Calculations on Ir(acac)(CO)₂(a) → Ir(CH₃C(O)CC(CH₃)O)(CO)₂(a) + H(a) over Ir(111) with 5.6 nm⁻² of preadsorbed NH (1.61 nm² cell, acac: acetylacetonate) with optB88-vdW//rev-vdW-DF2 (remark: the same calculation in rev-vdW-DF2 missed its lab check on clean surfaces' barriers; the layer has a lower arrangement that the search missed; the barrier may be far too high, as the path may not begin at the reactant's lowest pose; the layer rearranges into a higher form than its reference, and a lower one may exist; the search may have missed a lower arrangement of the layer) yield an energy barrier for the surface reaction from the adsorbed initial state of 1.48 eV and a transition-state level on the energy profile, with the gas-phase reactant as zero of -0.98 eV.